amorphous HfO2 with 6.7 OH per 100 Å² of surface, reaction [C6H6N]* + GaCl3 → Cl* + [C6H6N]GaCl2 at a full inhibitor layer of aniline (bound by aniline + OH* → C6H6N* + H2O; 4.2 per nm²), cell footprint 1.19 nm²
functional: rev-vdW-DF2//r2SCAN+rVV10
remark: not checked against measurements; in the adsorbed product the ligand only bridges to the surface; one patch of a glass that a learned potential made
E(adsorbed products) − E(separated reactants): -1.07 eV

O-covered TiN(111) (1 ML O in the sites the next N layer would occupy), 1/3 of the O carrying H, reaction O-H* + MoO2(acac)2 → O-MoO2(acac)* + Hacac (MoO2(acac)2 = bis(acetylacetonato)dioxomolybdenum), cell footprint 1.62 nm²
functional: optB88-vdW//r2SCAN+rVV10
remark: not checked against measurements; a structure isn't fully relaxed; other bonds change too
E(adsorbed products) − E(separated reactants): -1.37 eV
energy of desorption of the volatile product: 1.26 eV

amorphous SiO2 with 4.1 OH per 100 Å² of surface, reaction C10H23Si* + H2 → C10H24Si + H* at a full inhibitor layer of (dimethylamino)dimethyl(octyl)silane (bound by SiMe2(nOct)(NMe2) + H* → SiC10H23* + C2H7N; 2.8 per nm²), cell footprint 1.45 nm²
functional: HSE06-D3(BJ)//r2SCAN+rVV10
remark: r2SCAN+rVV10 missed its lab check on layers' densities and losses; one patch of a glass that a learned potential made; the reference surface relaxed to a lower form; the slab has a lower form
E(adsorbed products) − E(separated reactants): 0.84 eV
ΔE_rxn (separated reactants → separated products): 1.96 eV
energy of desorption of the volatile product: 1.12 eV